formula, theory, remark, 0 K thermochemical limit for the reaction [eV]
dissociative electron attachment to gas-phase AsH2(vinyl) yielding AsH2⁻ and neutral C2H3, PBE0-D3(BJ)//ωB97X-D3(BJ), not checked against measurements, 1.82